Simulation summary

r2SCAN+rVV10 predicts that a film of Fd-3m LaRh2(110) on Pm-3m Sr3BiN(110) (remark: this method failed a lab check: work of separation) has a separation work of 2.01 J m-2.
a dielectric-dependent hybrid + spin-orbit coupling gives the interface of β-(InxGa1−x)2O3 (x = 0.125) with β-Ga2O3, strained to β-In0.25Ga1.75O3 (001) a conduction band lineup (β-Ga2O3 measured from β-In0.25Ga1.75O3) of 0.106 eV, a computed Eg(β-In0.25Ga1.75O3) of 4.74 eV and a computed Eg(β-Ga2O3) of 4.80 eV.